## Cd5ZnO6 (C2/m), interstitial C
r²SCAN results
relaxation volume Ω_rel of an interstitial carbon atom: 29.1 Å3
change in total magnetic moment of the cell on adding one C atom: 0.00 μB

## B1 Ta4 Te8 (Pbam), interstitial carbon
r2SCAN+rVV10 results
relaxation volume Ω_rel of an interstitial carbon atom: 28.1 Å3
change in total magnetic moment of the cell on adding one C atom: 0.00 μB

## Fe7 Ni3 (C2/m), interstitial carbon
r²SCAN results
relaxation volume Ω_rel of an interstitial carbon atom: 6.5 Å3
change in total magnetic moment of the cell on adding one C atom: -2.38 μB

## Hf1 N4 Zr2 (Cmcm), interstitial carbon
r²SCAN results
relaxation volume Ω_rel of an interstitial carbon atom: 5.4 Å3
change in total magnetic moment of the cell on adding one C atom: 0.00 μB